Computed values

Crystal  Case  Method  Remark  Result
N on O's site in amorphous InGaZnO4 (cooled at 270 K/ps)  at an O site originally bonded to Ga at 1.87 Å, Ga at 1.92 Å, In at 2.18 Å, Zn at 2.22 Å  DD-PBE0  a learned potential made the glass; not checked against measurements, and a related check on crystals missed; a single hole may be bound too weakly; one site in one model; may include the glass's own relaxation  U_eff -0.13 eV
an O vacancy near the interface of SiO2 on the polar faces of 4H-SiC  5.3 Å into the amorphous SiO2 from interface 2, the C face, (000-1), of 4H-SiC against SiO2, at a site bonded to 2 Si  HISS  one site in one model; the same calculation in HSE06 missed its lab check  effective correlation energy U for defect charge q = +1 -1.15 eV
interstitial O near the a-HfO2/a-SiO2 interface  1.8 Å into the amorphous HfO2 from interface 2, bonded to 4 Hf at charge +2, bonded to 2 Hf + 1 Si at charge -2  TASK  one site in one model; includes a wider rearrangement of the stack; the defect moves or rebonds away from this site; not converged with the cell's size; the same calculation in HSE06 missed its lab check  effective correlation energy U for defect charge q = +1 -0.38 eV; effective correlation energy U for defect charge q = 0 0.54 eV